Within r2SCAN+U, the (001) face of Fe$_7$P$_6$O$_{24}$ (P-1) (outermost layer O, subsurface FeO) is found to have a sphere-integrated magnetic moment of the topmost iron atoms of 3.78 Bohr magnetons.
The (001) face of Cr$_2$Zr (I4$_1$/amd) (outermost layer half a plane of Cr, subsurface Zr) was studied in r2SCAN meta-GGA, where its sphere-integrated magnetic moment of the topmost chromium atoms equals 3.34 Bohr magnetons.
Within r2SCAN+rVV10, the (01-12) surface of MnPSe3 (R-3) (ending in P over 2 Se) is found to have a sphere-integrated magnetic moment of the topmost manganese atoms of 3.70 Bohr magnetons.
The (10-10) face of iron iodate (Fe(IO$_3$)$_3$) (P6$_3$) (outermost layer O, subsurface O, I and O) was studied in r2SCAN meta-GGA, where its sphere-integrated magnetic moment of the topmost iron atoms equals 3.74 Bohr magnetons.